{"compound": "β-Ag₂MoO₄ (111)/rhombohedral RbLuS₂ (0001) interface", "method": "r²SCAN+rVV10", "work of separation [J m⁻²]": 1.29, "shortest nearest-neighbor distance across the interface [Å]": 2.54, "interface dipole (ID) [eV]": 4.24}
{"compound": "tetragonal AlInAs₂ (112) [zincblende (110)]/Ruddlesden-Popper Ba₂ZrS₄ (001) interface", "method": "r²SCAN+rVV10", "work of separation [J m⁻²]": 0.52, "shortest nearest-neighbor distance across the interface [Å]": 2.26, "interface dipole (ID) [eV]": 1.36}
{"compound": "orthorhombic AlTaO₄ (010)/tetragonal HgCdTe₂ (001) [zincblende (100)] interface", "method": "r²SCAN+rVV10", "work of separation [J m⁻²]": 0.47, "shortest nearest-neighbor distance across the interface [Å]": 2.60, "interface dipole (ID) [eV]": 0.71}
{"compound": "rhombohedral GeSb₂Te₄ (0001)/CdSb-type ZnAs (001) interface", "method": "r²SCAN+rVV10", "work of separation [J m⁻²]": 0.34, "shortest nearest-neighbor distance across the interface [Å]": 2.89, "interface dipole (ID) [eV]": -0.38}
{"compound": "fluorite CaF₂ (110)/tetragonal BaMoO₄ (001) interface", "method": "r²SCAN+rVV10", "work of separation [J m⁻²]": 0.58, "shortest nearest-neighbor distance across the interface [Å]": 2.46, "interface dipole (ID) [eV]": -0.79}
{"compound": "tetragonal WO₃ (001)/monoclinic HfS₃ (001) interface", "method": "r²SCAN+rVV10", "work of separation [J m⁻²]": 0.15, "shortest nearest-neighbor distance across the interface [Å]": 3.08, "interface dipole (ID) [eV]": 0.43}
{"compound": "R-3m Ge4As2Te7(0001) on R-3c AlF3(01-12)", "method": "r²SCAN+rVV10", "work of separation [J m⁻²]": 0.22, "shortest nearest-neighbor distance across the interface [Å]": 3.07}
{"compound": "I-42d CuGaS2(110) on Fm-3m BaS(100)", "method": "r²SCAN+rVV10", "work of separation [J m⁻²]": 0.56, "shortest nearest-neighbor distance across the interface [Å]": 2.29, "interface dipole (ID) [eV]": 1.98}